Computed values

Crystal  Space group  Theory  Remark  Result
Ti<sub>2</sub>Rh<sub>2</sub>Sn  P4/mbm  r2SCAN  metallic, and in good metals electrons carry most of the heat  K/μ 2.79; longitudinal wave velocity 5.44 km s⁻¹; v<sub>t</sub> 2.68 km s⁻¹; Debye velocity 3.00 km s⁻¹; T<sub>Debye</sub> 353 K; minimum lattice contribution to the thermal conductivity 0.93 W/m-K
LiNi6Si6  P6/mmm  r2SCAN  -  bare Drude plasma energy 4.00 eV; lowest of the three principal unscreened plasma energies 2.51 eV; energy of the lowest plasmon mode 19.98 eV; localised surface plasmon Q factor (−ε<sub>1</sub>/ε<sub>2</sub>) for 633 nm light 0.10; percentage of solar radiation absorbed by an opaque slab 46 %; T<sub>vis</sub> of a 10 nm film 34 %
C14H13N3O7  P-1  r2SCAN+rVV10  -  m<sub>e</sub>* (5° from a*) 11 m₀; m<sub>e</sub>* (5° from [011]) 26 m₀
Pr<sub>2</sub>ZrS<sub>5</sub>  Pnma  r2SCAN  -  incompressibility 82 GPa
RbTlI2  P4/mmm  r2SCAN+rVV10  -  Rb–I nearest-neighbor distance 3.69 Å; Tl–I nearest-neighbor distance 3.69 Å
NaFeMo2O8  C2/c  r2SCAN+U  -  Bader partial charge averaged over Na sites 0.91 e; Bader partial charge averaged over Fe sites 2.04 e; Bader partial charge averaged over Mo sites 2.78 e; Bader partial charge averaged over O sites -1.06 e
Ba<sub>3</sub>LaHf<sub>2</sub>O<sub>9</sub>  P-3m1  r2SCAN  -  intraband plasma frequency 1.16 eV; root mean square (RMS) electron velocity on the Fermi surface 1.14 ×10⁵ m/s; ρ<sub>0λ</sub> product 47.0 ×10⁻¹⁶ Ω m²; minimum unscreened plasma frequency 1.04 eV; ω<sub>p</sub>,max 1.36 eV; ρλ product along the best axis 35.3 ×10⁻¹⁶ Ω m²
Ni<sub>4</sub>CuGa<sub>3</sub>  P4/mmm  r2SCAN  -  occupation n_3d per Ni atom 8.9; centroid of the occupied Ni 3d PDOS (E<sub>F</sub> = 0) -2.14 eV; occupation n_3d per Cu atom 9.7; centroid of the occupied Cu 3d PDOS (E<sub>F</sub> = 0) -3.20 eV; occupation n_4s per Ga atom 1.1; centroid of the occupied Ga 4s PDOS (E<sub>F</sub> = 0) -7.82 eV